Ba2In2O5 in Pbam by r2SCAN -> ρ 6.59 g cm⁻³, formation energy with respect to competing phases 17 meV/atom, atomization energy per atom 4.87 eV atom⁻¹
HgF₂·H₂O in P4/nmm by r2SCAN+rVV10 -> volume per atom 10.0 Å³/atom
Sr3V2O8 in R-3m by HSE06 -> calculated minimum vertical gap between the valence and conduction bands 5.48 eV; vs experiment: optical gap 3.85 eV (rhombohedral, fundamental absorption boundary, optical absorption)
Pd-Au compound Pd₃Au₇ in Cm by r2SCAN -> ρ 16.89 g cm⁻³, formation energy with respect to competing phases 28 meV/atom, atomization energy per atom 3.70 eV atom⁻¹, DOS at the Fermi level 0.34 per eV per atom
LaMoN3 in C2/c, neutral N vacancy, N-rich by r2SCAN -> E_f 2.56 eV
strontium yttrium gallium arsenide (SrYGa₂As₃) in P3m1, (112̄0) surface plane by r2SCAN (remark: on (11−20), N next to Ga and Y, H to As and Y) -> r2SCAN E_act for NH₃_ads dissociation 0.66 eV, DFT-r2SCAN transition-state energy for bond cleavage in NH₃ -0.45 eV
RbKHfO2(O2) in Pca21 by r2SCAN -> ρ 5.10 g cm⁻³, formation energy with respect to competing phases 41 meV/atom, atomization energy per atom 5.10 eV atom⁻¹
GdAg₄Ir₃(SO₄)₈ in C2/m by HSEsol (remark: the magnetic order is undecided) -> maximum local magnetic moment 6.83 Bohr magnetons, saturation magnetization 0.13 T